compound & space group & system & theory & remark & result \\
\hline
clean Ta(110) & - & reaction AlMe2(OiPr) → AlMe(OiPr)* + Me* (dissociative adsorption), surface supercell of 1.23 nm² & r2SCAN+rVV10 & the saddle may be that of another motion & Bader charge of the reacting Al atom at the transition state 1.74 e; Bader charge of the reacting C atom at the transition state -0.74 e \\
Si substituting for Ni at the coincidence interface of Si-terminated NiSi2(111) with O-terminated α-quartz SiO2(0001) & - & substituting for Ni 1.3 Å from the interface plane, one antisite atom per 0.88 nm², matched at 7:4 surface cells, rotated by 19.1°, SiO2 strained by 2.4% and 2.4% & DFT (r2SCAN) & not checked against measurements; an idealized interface, with no sites tried inside the SiO2; the partner has distorted & segregation energy from a substitutional site in bulk NiSi2 (negative if bound) -1.06 eV \\
pristine α-Al$_{2}$O$_{3}$(0001) & - & band of the symmetric N-C stretch of CH3 bonded to N (the lower in wavenumber of 2 such; one mode per cell) at the reacting site after the step SiMe2(NMe2)2 → SiMe2(NMe2)* + NMe2*, simulation cell of 1.4 nm² & rev-vdW-DF2 & other bonds also changed, which the equation doesn't show; the product may have lower forms & mean length of the stretching bonds 1.496 Å \\
pre-reactive complex for the protonolysis reaction NiCl$_{2}$ + CH$_{3}$SH → Ni(CH$_{3}$S)Cl + HCl in the gas phase & - & multiplicity = 3 & ωB97X-D3(BJ) & - & H-Cl distance (bond that the reaction forms) 3.10 Å; H-Cl Mayer bond order (bond that the reaction forms) 0.00 \\
4H-SiC & - & F$_{i}$-Si$_{C}$ pair, at a hexagonal (h) C lattice site, total spin moment 0 μB in the +1 charge state and 1 μB in the 0 charge state, a metastable rather than ground state in the +1 charge state & DD-r2SCAN & one charge is never the lowest (negative U); the carrier changes its orbital on the way; one vibration describes it poorly; from an extrapolated curve; such barriers missed their lab check, and real ones can be far lower & classical capture barrier from the configuration-coordinate curves (electron capture at charge +1) 0.09 eV; Marcus capture barrier (electron capture at charge +1) 0.02 eV; Marcus capture barrier (hole capture at charge 0) 0.00 eV \\
baddeleyite (ZrO$_{2}$) & - & substitutional vanadium on the Zr site, N↑ − N↓ equivalent to 0 μB at q = +1 and 1 μB at q = 0 & DFT (r2SCAN) & such energies were too low in their lab check & vertical emission energy if radiative (electron capture at charge +1) 1.55 eV; vertical photoionization energy (electron release from charge 0) 3.52 eV \\
activated complex for phosphorus diffusion into the silicon-terminated (011) face of IrSi & - & b < a < c, P coverage 1.3 nm⁻², between the lowest-energy site at depth ≤ 2.15 Å and that at 2.15–4.3 Å & rev-vdW-DF2 & a whole plane shifted sideways, so it may depend on the slab's size; the saddle leads to a state with a displaced host atom & vibrational frequency of P in the fixed host (lower of two modes across the path) 294 cm⁻¹; vibrational frequency of P in the fixed host (higher of two modes across the path) 486 cm⁻¹ \\
antipolar orthorhombic Hf$_{0.5}$Zr$_{0.5}$O$_{2}$ (space group Pbca) with an anion-site N fraction of 3.12% and a compensating O-site vacancy fraction of 1.56% & - & lattice-matched to the polar phase's (111) plane under -2% biaxial strain, own minimum-energy orientation, cation disorder from a single Hf$_{16}$Zr$_{16}$O$_{61}$N$_{2}$ SQS & HSE06 on r2SCAN+rVV10 geometries & not checked against measurements & highest filled level relative to the polar Pca21 film's (aligned at the anions) 0.07 eV; lowest empty level relative to the polar Pca21 film's (aligned at the anions) 0.09 eV \\
reaction Rh(hfac)(CO)2(g) + 10/3 O3(g) + 5/2 H2(g) → Rh(s) + 7 CO2(g) + 6 HF(g) & - & hfac: hexafluoroacetylacetonate & CCSD(T) with measured sublimation enthalpies & - & reaction enthalpy at 298 K -31.19 eV \\
Ni atom dissolved interstitially in amorphous Hf$_{2}$Si$_{2}$O$_{5}$N$_{2}$ & - & q = 0, ensemble mean over amorphous models, lowest-energy site in each & DD-PBE0 on r2SCAN geometries & not checked against measurements; a learned potential made the glass & solution energy (against a free Ni atom) -2.15 eV \\
O/Mo(110) (2×1), 0.5 ML in threefold hollow sites & - & band of the symmetric Mo-N stretch of NH2 bonded to two Mo (one mode per cell) at the reacting site after the step NH3 → NH2* + H* (NH3 dissociates at a bond to H), simulation cell of 1.1 nm² & DFT-PBEsol & not checked against measurements; the product may have lower forms & infrared intensity (per cell, field normal to the surface) 0.6 km/mol \\
reaction TiCpCl3* → TiCl3* + (Cp)* on Al-terminated Al3Ti(110) precovered with 2.9 CH3CH(CH2)CH3 per nm² & - & A = 1.4 nm² & harmonic transition-state theory on optB88-vdW//rev-vdW-DF2 & the same calculation in rev-vdW-DF2 missed its lab check on clean surfaces' barriers; the barrier may be too high, as the path starts above the reactants' lowest state; the layer rearranges into a higher form than its reference, and a lower one may exist; the search may have missed a lower arrangement of the layer; may be too fast, as any rise to the separated fragments isn't counted & log10 of the reaction probability per collision from the gas (300 °C, if the layer doesn't block it) -10.7 \\
cubic C & Fd$\bar{3}$m & V$_{C}$-V$_{C}$ pair, N↑ − N↓ equivalent to 1 μB at q = -1 and 0 μB at q = -2 & DD-r2SCAN & the spin is unsure; may be a broken-symmetry spin state & transition level above valence band (-1/-2) 3.21 eV; transition level below conduction band (-1/-2) 2.37 eV \\
atomic hydrogen adsorbed on the Al-terminated (110) surface of Al$_{3}$Ta with 10.0 preadsorbed carbon atoms per nm² & - & A = 1.4 nm² & rev-vdW-DF2 & the surface itself rearranges; the layer rearranges into a lower form than its reference; may include a further rebuilding of the surface & work function change on adsorption -0.08 eV; highest harmonic wavenumber of the adsorbate 1214 cm-1 \\
free-standing (01$\bar{1}$1) film of 6 cation layers cut from hexagonal (P-3m1) La$_{2}$O$_{3}$ & - & 2 oxygen atoms added as peroxide on each side per 55 Å² cell, 2×1 in-plane supercell, Miller indices from a 3.9×3.9×6.1 Å cell & r2SCAN+rVV10 & not checked against measurements & mean cation Bader charge in cation layer 1 (counted from the surface, mean of both faces) 2.10 e; mean cation Bader charge in cation layer 2 (counted from the surface, mean of both faces) 2.08 e; mean cation Bader charge in cation layer 3 (counted from the surface, mean of both faces) 2.08 e \\
In on Al's site near the interface of amorphous Al2O3 on amorphous In3GaZn2O8 & - & 2.3 Å into the amorphous Al2O3 from interface 1, at a site bonded to 4 O & DFT (r2SCAN) & one site in one model; shallow levels aren't counted & stable charge across the gap of amorphous In3GaZn2O8 0.00 e \\
wurtzite GaN & P63mc & Mg on Ga's site next to a vacancy of Ga, net spin 3 μB at charge -1 and 2 μB at charge -2 & HISS & the spin is unsure; the pair isn't bound at some charges; from an extrapolated curve; such barriers missed their lab check, and real ones can be far lower & classical capture barrier from the configuration-coordinate curves (electron capture at charge -1) 0.52 eV; classical capture barrier from the configuration-coordinate curves (hole capture at charge -2) 0.92 eV \\
an In dangling bond (backed by two P and one O) near the interface of HfO2 on In-terminated InP(001) & - & 0.9 Å into the InP from interface 2, the lower cation-terminated (001) face of InP against HfO2, total charge +1, reaction: In-H → bare In + H in a nearby bond & DFT (r2SCAN) & one path at one site in one model; not checked against measurements & energy of the initial state relative to the neutral passivated site alone and a hole at the valence edge of InP 0.30 eV \\
rutile GeO2 & P42/mnm & Cd on Ge's site, in its lowest form at each charge & hybrid DFT (HSE06) & the supercell may bias an open shell's anisotropy; not checked against measurements & transition level above the valence band top at a hydrostatic volume change of -1.5% (0/-1) 0.808 eV; transition level above the valence band top at a hydrostatic volume change of +1.5% (0/-1) 0.639 eV; transition level above the valence band top at -2% biaxial strain in the (001) plane (0/-1) 0.995 eV; transition level above the valence band top at +2% biaxial strain in the (001) plane (0/-1) 0.491 eV; transition level above the valence band top at -1% strain under uniaxial stress along [100] (0/-1) 0.763 eV; transition level above the valence band top at +1% strain under uniaxial stress along [100] (0/-1) 0.693 eV \\
H interstitial near where pseudomorphic Al$_{0.5}$Ga$_{0.5}$N meets the (0001) face of GaN & - & depth 6.3 Å in Al$_{0.5}$Ga$_{0.5}$N from interface 1, GaN Ga-face (0001) contacting Al$_{0.5}$Ga$_{0.5}$N, coordination 1 Ga + 1 N (q = +1) and 1 Al + 2 Ga (q = -1) & hybrid DFT (HSE06) & one site in one model; the H stays a proton, with its electrons on the stack's own atoms; its depth differs with its charge; this method missed its lab check & effective correlation energy U (charge 0) -1.78 eV \\
initially bare TiN(100), then modified (added H: 5.6 per nm²) & - & recoil ejection of TiH from the surface, kick along the outward normal to the group TiH as a whole with ligands that it shared with its neighbours, which has 4 Ti-N and 3 H-Ti bonds to the surface and whose Ti lies 2.37 Å below the highest atom, 0.71 nm² cell at 0 K & DFT (r2SCAN) & - & mean Bader charge of the Ti bonded to it (before the kick) 1.73 e \\
Sc(N(CH$_{3}$)$_{2}$)3 + Si$_{2}$H$_{6}$ → ScH(N(CH$_{3}$)$_{2}$)2 + CH$_{3}$N(CH$_{3}$)SiH$_{2}$SiH$_{3}$ (gas phase) & - & - & PBE0-D3(BJ)//ωB97X-D3(BJ) & not checked against measurements & reaction enthalpy at 298 K 60.2 kJ/mol \\
hexagonal TaN & P$\bar{6}$m2 & Au diffusing by the vacancy mechanism, substitutional on the N site, paired with V_N & optB86b-vdW on r2SCAN geometries & not checked against measurements; activation energies built on it missed their lab check & migration barrier (within the (001) plane) 4.07 eV; upper bound on the migration barrier (in all three dimensions) 4.49 eV; top of the highest hop in which the guest moves (above the lowest guest-vacancy pair) 1.61 eV \\
a single Ag adatom on Si(111), with one Cl on each top Si atom & - & - & r2SCAN+rVV10 in VASP & this method missed its lab check on barriers; may depend on the cell and k-mesh & hopping diffusion barrier in the easiest direction 0.142 eV \\